## FeCl3 (Cm, monoclinic)
r²SCAN+rVV10 results
density: 2.87 g/cm³
energy above competing phases: 45 meV/atom
cohesive energy: 3.32 eV/atom
observed: FeCl3 (R-3): cohesive energy 1180.8 kJ/mol (standard enthalpy of atomisation at 298 K); FeCl3 (molysite, R-3): density 2.9 g/cm³ (measured specific gravity)

## CoNiKF6 (P4/nmm, tetragonal)
r²SCAN+U results
density: 3.71 g/cm³

## CuKS (Pnma, orthorhombic)
r²SCAN+rVV10 results
density: 2.79 g/cm³
energy above competing phases: 24 meV/atom
cohesive energy: 3.54 eV/atom

## CrSrO2 (Amm2, orthorhombic)
r²SCAN+U results
density: 5.08 g/cm³

## UMnF6 (R-3, rhombohedral)
r²SCAN+rVV10 results
density: 5.54 g/cm³
cohesive energy: 5.40 eV/atom

## NaAgS (Fddd)
PBE results
density: 3.77 g/cm³
cohesive energy: 2.87 eV/atom

## KBe2CN3 (Cmcm)
r²SCAN+rVV10 results
density: 1.97 g/cm³
energy above competing phases: 27 meV/atom
cohesive energy: 5.23 eV/atom

## PrCuS2 (P21/c)
r2SCAN results
density: 5.50 g/cm³
energy above competing phases: -33 meV/atom

## Ru3ThB2 (P6/mmm, hexagonal)
r2SCAN results
density: 11.41 g/cm³
cohesive energy: 6.75 eV/atom
states at Fermi level: 0.64 per eV per atom

## SnLa2Cl2 (P-3m1, trigonal)
PBE results
density: 4.96 g/cm³
energy above competing phases: 33 meV/atom
cohesive energy: 4.55 eV/atom

## ZnKSb5O12 (R-3m, rhombohedral)
r2SCAN results
density: 5.08 g/cm³
energy above competing phases: 281 meV/atom
cohesive energy: 3.90 eV/atom

## SbBO2F2 (Cc, monoclinic)
r²SCAN+D4 results
density: 4.61 g/cm³